| Formula | Symmetry | Theory | V/N [A^3/atom] |
|---|---|---|---|
| Cs1 I6 La1 Tl2 | R3 | MS1 | 53.9 |